DFT results

Q: What does DFT (PBEsol) give for Ag_Sc in trigonal CSc2 in P-3m1 (1 in 18)?
A: The average DOS within approximately ±0.4 eV of the Fermi level is 0.737 states/eV per atom.

Task: estimate the DFT (r2SCAN) result for Ag_Pd (site 2 of 2) in orthorhombic Ge2NaPd3 in Imma (1 in 18).
Answer: average DOS within approximately ±0.4 eV of the Fermi level 0.216 states/eV per atom

Q: What does DFT (r2SCAN) give for S_Se (3-fold site) in rhombohedral CuPt4Se8 in R-3m (1 in 16) (remark: doubtful: the k-mesh, or the interpolation on it, may be too coarse)?
A: The average DOS within approximately ±0.4 eV of the Fermi level is 0.252 states/eV per atom.

Q: What does DFT (PBEsol) give for v_In^{×} (site 2 of 2) in rhombohedral GeIn2MnO6 in R3 (40-atom cell)?
A: The average DOS within approximately ±0.4 eV of the Fermi level is 0.145 states/eV per atom, the electron spin polarization in an energy window around E_F is 98.05 %, the net spin magnetic moment per cell is 16.99 Bohr magnetons and the largest local magnetic moment (spin contribution) is 4.132 Bohr magnetons.

Task: estimate the DFT (PBEsol) result for Mn_Mo in hexagonal ordered MoAs0.5P0.5 in P-6m2 (1 in 18).
Answer: average DOS within approximately ±0.4 eV of the Fermi level 0.460 states/eV per atom, electron spin polarization in an energy window around E_F -0.93 %, net spin magnetic moment per cell 1.809 Bohr magnetons and largest local magnetic moment (spin contribution) 1.883 Bohr magnetons

Task: estimate the hybrid DFT (HSE06) result for Hf_Ti in trigonal Ni2Si6Ti in P-3m1 (1 in 4).
Answer: average DOS within approximately ±0.4 eV of the Fermi level 0.282 states/eV per atom

Task: estimate the rev-vdW-DF2 result for Y_Sc^{×} in hexagonal B4ScY in P6/mmm (24-atom cell).
Answer: average DOS within approximately ±0.4 eV of the Fermi level 0.323 states/eV per atom

Task: estimate the DFT (r2SCAN) result for Ir_Ti^{×} in hexagonal Ir2Ti3Zn3 in P-62m (24-atom cell).
Answer: average DOS within approximately ±0.4 eV of the Fermi level 0.534 states/eV per atom

Task: estimate the HSE06+D3(BJ) result for a neutral C interstitial in Ta3S2 in I4/mmm (25-atom cell).
Answer: average DOS within approximately ±0.4 eV of the Fermi level 0.348 states/eV per atom

Task: estimate the hybrid DFT (HSE06) result for B_N (next to 3 Mo and 3 Zr) in orthorhombic MoN2Zr in Pnma (1 in 16).
Answer: average DOS within approximately ±0.4 eV of the Fermi level 0.194 states/eV per atom

Task: estimate the DFT (r2SCAN) result for a neutral Ga vacancy in Ti6CuGa2 in P-62m (27-atom cell).
Answer: average DOS within approximately ±0.4 eV of the Fermi level 1.291 states/eV per atom

Q: What does MGGAC give for P_Rh^{×} (14-fold site) in tetragonal P2Rh5Sc2 in P4/mmm (36-atom cell)?
A: The average DOS within approximately ±0.4 eV of the Fermi level is 0.411 states/eV per atom.